First-principles data

| formula | case | functional | remark | result |
|---|---|---|---|---|
| amorphous In-Ga oxide (In:Ga = 1:1) | O atom (bonded to 2 In and 2 Ga; 2.73 Å from the defect) at an O vacancy (charge +2; the missing O was bonded to 1 In and 2 Ga; nearest metals Ga at 2.3 Å, Ga at 2.3 Å, Ga at 2.6 Å, Ga at 2.8 Å and In at 3.1 Å) | DFT (r2SCAN) | such values missed their lab check; a learned potential made the glass | ¹⁷O C_Q 3.58 MHz; asymmetry ηQ of the quadrupole coupling tensor 0.81 |
| Pt(111), with a quarter layer of O in fcc hollows (2×2) | band of the antisymmetric Pt-O stretch of O bonded to three Pt (8 modes per cell), in-plane cell area of 1.1 nm² | DFT (PBEsol) | such values missed their lab check in r2SCAN+rVV10 | intensity-weighted average harmonic wavenumber 416 cm-1 |